formula, space group, method, remark, result
DyAuAl, Pnma, r2SCAN, 4f levels left out, computed band gap 0.00 eV
Sn₃Sb₄, P4̄3m, r2SCAN+rVV10, -, mean electron mass 0.25 m_e
Rh₄Pt₂Sn₂B, I4/mmm, r2SCAN, -, "electrons per atom (filled shells, Sn 5p) 2.4; band centre from the Fermi level (filled shells, Sn 5p) -4.63 eV; electrons per atom (filled shells, B 2p) 2.3; band centre from the Fermi level (filled shells, B 2p) -5.61 eV"
C₁₃H₉BF₂N₂O, Cc, r2SCAN+rVV10, -, volume 9.7 Å³/atom
Ag₆ZnIn₂, P4₂/mnm, r2SCAN, -, mean Bader basin volume (Ag) 18.3 Å³; mean Bader basin volume (Zn) 15.0 Å³; mean Bader basin volume (In) 18.4 Å³
C₁₆H₁₆O₄S, P1̄, r2SCAN+rVV10, -, mean Bader basin volume (C) 9.2 Å³; mean Bader basin volume (H) 6.4 Å³; mean Bader basin volume (O) 14.8 Å³; mean Bader basin volume (S) 27.2 Å³
YScAl₆, P6̄m2, r2SCAN, -, bulk modulus 80 GPa
BaSr₂GaO, P4/mmm, r2SCAN+rVV10, -, states at the Fermi level per eV per atom of its element (Ba 5d) 0.55; states at the Fermi level per eV per atom of its element (Sr 4d) 0.22; states at the Fermi level per eV per atom of its element (Ga 4s) 0.009; states at the Fermi level per eV per atom of its element (Ga 4p) 0.92; states at the Fermi level per eV per atom of its element (O 2p) 0.006
AcPdPtO₆, P3̄1c, r2SCAN, -, "sizes of spin moments (with spin-orbit coupling, Pt) 0.13 μB; net spin moment (with spin-orbit coupling) 0.48 μB per formula unit"
K2CdSb(SH)S3, P-1, r2SCAN+rVV10, -, electron density of states mass 2.5 m_e; effective density of conduction states at 300 K 1e+20 per cm³; distance to the next conduction band 0.10 eV; hole mass 2.7 m_e; hole density of states mass 5.4 m_e; effective density of valence states at 300 K 3.1e+20 per cm³
MgMn2S4, Imma, HSE06, -, computed band gap 0.73 eV
Ba₆As₂NTe, P2₁/c, r2SCAN+rVV10, -, nearest neighbours (Ba–N) 2.72 Å; nearest neighbours (Ba–As) 3.27 Å; nearest neighbours (Ba–Te) 3.34 Å